BaYCuS3 in Cmcm, no. 63, +3.38% [001]/[010] shear strain; HISS; theoretical band gap 2.54 eV
hexagonal delafossite ScCuO2, external pressure of 2.5 GPa; HSEsol; theoretical band gap 3.63 eV; vs expt.: ScCuO2 (phase not stated) at ambient pressure: optical gap = 3.3 eV
ZnTe in P63/mmc; HSE12; theoretical band gap 0.00 eV; vs expt.: ZnTe (phase not stated): band gap = 2.25 eV (direct, mainly room-temperature values)
CaHfPt2Sn in I-4m2, no. 119; vdW-DF3-opt2; theoretical band gap 0.00 eV
HfO2 in P42/nmc, no. 137; DFT-HSE06; theoretical band gap 6.33 eV; vs expt.: HfO2 (monoclinic, P21/c): band gap = 6.0 eV (approximate)
Ba2Y2O5 in C2/m, no. 12, uniaxial strain ε = -3% along [100]; DFT-HSE06; theoretical band gap 4.25 eV
SiC2N4 in Pn-3m, no. 224; DFT-HSE06; theoretical band gap 5.59 eV
YInS2 in R3m, no. 160; DFT-r2SCAN; theoretical band gap 1.25 eV
CdHgZn2Se4 in P3m1, +4.5% shear strain between [11-20] and [1-100]; DFT-r2SCAN; theoretical band gap 0.50 eV
BaWF6 in R-3m, on the lattice of BaPbF6; B3LYP (remark: doubtful: a missing or small moment may come from starting with too little spin, or none); theoretical band gap 1.72 eV
BeAl2Te3Se in P1, +3% uniaxial strain along [100], other dimensions held; DFT (LDA); theoretical band gap 1.51 eV
Na2HgSiSe4 in I-42m, no. 121; PBEsol+D3(BJ); theoretical band gap 0.75 eV
magnesiocoulsonite (MgV2O4), uniaxial strain ε = +0.8% along [001]; PBEsol+SOC (remark: not the ground state); theoretical band gap 0.00 eV
Co2Pt8ZnCd in I4/mmm, no. 139, external pressure of 15 GPa; PBEsol+SOC; theoretical band gap 0.00 eV
TaInO2 in R-3m, no. 166; HISS; theoretical band gap 0.00 eV
Al4As3Sb in Pmm2, no. 25, biaxial ε∥ = +1%, (001) plane; DFT-HSE06; theoretical band gap 1.50 eV
Hf3In in Pm-3n, no. 223, external pressure of 6 GPa; HSEsol+SOC; theoretical band gap 0.00 eV
RbLiSnCl6 in P312, no. 149; BLYP; theoretical band gap 2.99 eV
Ga5AlN6 in Cmmm, no. 65; DFT-r2SCAN; theoretical band gap 1.27 eV
As2Se3 in R-3m, no. 166, biaxial ε∥ = +3.6%, (0001) plane; rev-vdW-DF2; theoretical band gap 0.00 eV; vs expt.: unstrained As2Se3 (amorphous): optical gap = 1.8 eV (approximate)
RbHS in Cmcm, at 1.5 GPa; M06-SX; theoretical band gap 4.40 eV
NaSr2AcTe2Se2 in P2/m, no. 10; DFT-HSE06; theoretical band gap 2.10 eV
SrHN in I4mm, no. 107; DD-RSH-CAM; theoretical band gap 3.90 eV
NaLiH4O2BrI in Pm, no. 6; DFT-HSE06; theoretical band gap 4.89 eV